Computed values

crystal & space group & method & result \\
\hline
C₁₅H₁₂N₂O₆ & #2 & r2SCAN+rVV10 & minimum carbon–hydrogen bond distance d_min 1.08 Å; minimum carbon–oxygen bond distance d_min 1.21 Å; minimum oxygen–nitrogen bond distance d_min 1.23 Å; nearest-neighbour spacing d(C–C) 1.38 Å; minimum carbon–nitrogen bond distance d_min 1.40 Å \\
intermetallic HfPdGa & #194 & r2SCAN meta-GGA & minimum palladium–gallium bond distance d_min 2.57 Å; nearest-neighbour spacing d(Hf–Hf) 2.94 Å \\
Cs₂OsO₅ (cesium osmium oxide) & #42 & r2SCAN+rVV10 & minimum osmium–oxygen bond distance d_min 1.74 Å; minimum cesium–oxygen bond distance d_min 2.94 Å \\
Zr₄SnC₂P & #187 & r2SCAN meta-GGA & minimum zirconium–carbon bond distance d_min 2.32 Å; minimum zirconium–phosphorus bond distance d_min 2.66 Å; minimum zirconium–tin bond distance d_min 3.11 Å \\
Sr₃MnHf₂O₉ (strontium manganese hafnium oxide) & #164 & r2SCAN+U & minimum manganese–oxygen bond distance d_min 1.90 Å; minimum hafnium–oxygen bond distance d_min 2.04 Å; minimum strontium–oxygen bond distance d_min 2.80 Å \\
strontium tellurite & #62 & r2SCAN meta-GGA & minimum tellurium–oxygen bond distance d_min 1.87 Å; minimum strontium–oxygen bond distance d_min 2.50 Å \\
intermetallic Nb₅NiRu₆ & #71 & r2SCAN meta-GGA & minimum niobium–ruthenium bond distance d_min 2.57 Å; minimum nickel–ruthenium bond distance d_min 2.77 Å \\
Cs₂CeSe₂Cl₂ & #139 & r2SCAN+rVV10 & minimum cerium–chlorine bond distance d_min 2.75 Å; minimum cerium–selenium bond distance d_min 2.77 Å; minimum cesium–chlorine bond distance d_min 3.45 Å \\
Fr₂OsO₃ (francium osmium oxide) & #194 & r2SCAN+rVV10 & minimum osmium–oxygen bond distance d_min 1.78 Å; minimum francium–oxygen bond distance d_min 3.03 Å \\
Ac₂NbVO₆ (actinium niobium vanadium oxide) & #148 & r2SCAN+U & minimum niobium–oxygen bond distance d_min 2.05 Å; minimum vanadium–oxygen bond distance d_min 2.11 Å; minimum actinium–oxygen bond distance d_min 2.54 Å \\
Fr₂Li₃Br₅ (francium lithium bromide) & #12 & r2SCAN+rVV10 & minimum lithium–bromine bond distance d_min 2.48 Å; minimum francium–bromine bond distance d_min 3.63 Å \\
hemihedrite (Pb₁₀ZnCr₆Si₂O₃₂F₂) & - & r2SCAN meta-GGA & minimum chromium–oxygen bond distance d_min 1.61 Å; minimum silicon–oxygen bond distance d_min 1.63 Å; minimum zinc–oxygen bond distance d_min 2.03 Å; minimum zinc–fluorine bond distance d_min 2.06 Å; minimum lead–oxygen bond distance d_min 2.31 Å \\
FrHgSn & Cm & r2SCAN meta-GGA & nearest-neighbour spacing d(Sn–Sn) 2.92 Å; minimum mercury–tin bond distance d_min 2.96 Å; minimum francium–mercury bond distance d_min 3.86 Å; minimum francium–tin bond distance d_min 3.89 Å \\
NaPb₂IrO₆ (sodium lead iridium oxide) & #146 & r2SCAN meta-GGA & minimum iridium–oxygen bond distance d_min 1.94 Å; minimum sodium–oxygen bond distance d_min 2.27 Å; minimum lead–oxygen bond distance d_min 2.29 Å \\
intermetallic YCu₅Ga₂ & #71 & r2SCAN meta-GGA & minimum copper–gallium bond distance d_min 2.41 Å; minimum yttrium–gallium bond distance d_min 3.01 Å \\
RaAg₂O₄ (radium silver oxide) & #88 & r2SCAN meta-GGA & minimum silver–oxygen bond distance d_min 2.00 Å; minimum radium–oxygen bond distance d_min 2.78 Å \\
intermetallic YNiZnGa₂ & #119 & r2SCAN meta-GGA & minimum nickel–gallium bond distance d_min 2.42 Å; minimum zinc–gallium bond distance d_min 2.42 Å; minimum yttrium–gallium bond distance d_min 3.14 Å \\
Sc₂Hf₄Ga₃N₃ (scandium hafnium gallium nitride) & #15 & r2SCAN meta-GGA & minimum hafnium–nitrogen bond distance d_min 2.21 Å; minimum scandium–nitrogen bond distance d_min 2.25 Å; minimum hafnium–gallium bond distance d_min 2.87 Å \\
CdB₅O₇F₃ & #36 & r2SCAN meta-GGA & minimum boron–oxygen bond distance d_min 1.36 Å; minimum boron–fluorine bond distance d_min 1.42 Å; minimum cadmium–fluorine bond distance d_min 2.27 Å \\
Li₄SmDy₃S₈ (lithium samarium dysprosium sulfide) & #166 & r2SCAN meta-GGA & minimum lithium–sulfur bond distance d_min 2.71 Å; minimum dysprosium–sulfur bond distance d_min 2.73 Å; minimum samarium–sulfur bond distance d_min 2.78 Å \\
C14H20N6NiS4 & P-1 & r2SCAN+rVV10 & minimum nitrogen–hydrogen bond distance d_min 1.03 Å; minimum carbon–hydrogen bond distance d_min 1.09 Å; minimum carbon–nitrogen bond distance d_min 1.16 Å; nearest-neighbour spacing d(C–C) 1.37 Å; minimum carbon–sulfur bond distance d_min 1.73 Å; minimum nickel–sulfur bond distance d_min 2.16 Å \\
BaPdAuSb₂ (barium palladium gold antimonide) & #11 & r2SCAN+rVV10 & minimum palladium–antimony bond distance d_min 2.67 Å; minimum gold–antimony bond distance d_min 2.82 Å; minimum barium–gold bond distance d_min 3.45 Å \\
Eu2NiMnO6 & P21/c & r2SCAN+U & minimum manganese–oxygen bond distance d_min 1.90 Å; minimum nickel–oxygen bond distance d_min 2.02 Å; minimum europium–oxygen bond distance d_min 2.31 Å \\
lanthanum silver oxysulfide & #129 & r2SCAN meta-GGA & minimum lanthanum–oxygen bond distance d_min 2.38 Å; minimum silver–sulfur bond distance d_min 2.68 Å \\